Simulation summary

Compound & Case & Functional & Remark & Nuclear quadrupole interaction constant C_Q(¹¹⁵In) [MHz] & EFG asymmetry parameter η \\
\hline
a-InGaZnO$_4$ obtained at a quenching rate of 3 K ps⁻¹ & In atom (with a share of the trapped electrons; neighbours O at 2.13, 2.21, 2.24, 2.27 and 2.47 Å; nearest metal In at 2.84 Å; 5.51 Å from the defect) at an O vacancy holding one H (charge -1; as H on metal; the missing O was bonded to 1 In, 1 Ga and 2 Zn; nearest metals Zn at 1.6 Å, Zn at 1.9 Å, Ga at 2.2 Å, In at 2.6 Å and Ga at 3.0 Å) & r²SCAN & such values missed their lab check, which had only other elements; a learned potential made the glass; metals trap two of the electrons, and in HSE06 such forms are almost never as stable as charge +1; the sign means little, as η is near 1 & 245 & 0.90 \\